DFT results

| compound | space group | theory | remark | density [g/cm³] | lab value |
|---|---|---|---|---|---|
| MgTe | R-3m, #166 | r2SCAN+rVV10 | elastically unstable | 3.45 | MgTe (wurtzite, P63mc): density = 3.85 g/cm³ |
| La2Pt4BiSb3 | P-4m2, #115 | DFT-r2SCAN | - | 11.5 | - |
| SrGeO4H2 | I-42d, #122 | DFT-r2SCAN | - | 4.16 | - |
| BiGaHfO5 | C2/c, #15 | DFT-r2SCAN | - | 8.21 | - |
| La2CuAu3Zn4 | P-4m2, #115 | DFT-r2SCAN | - | 9.85 | - |
| Ca2NiRuO6 | C2/m, #12 | r2SCAN+U | - | 4.95 | - |
| La5Si3 | P63/mcm, #193 | DFT-r2SCAN | - | 5.36 | La5Si3 (I4/mcm): density = 5.828 g/cm³ (X-ray) |
| La6CBi2 | Fm-3m | r2SCAN+rVV10 | elastically unstable | 7.85 | - |
| Ti4Nb4Mo | I4/mmm, #139 | DFT-r2SCAN | elastically unstable | 7.03 | - |
| Cs2MnCl4F2 | I4/mmm | r2SCAN+U+rVV10 | - | 3.51 | - |
| CaYCuSeS2 | Cmcm | DFT-r2SCAN | elastically unstable | 4.24 | - |
| ZnMoF6 | R-3, #148 | r2SCAN+U | - | 4.35 | - |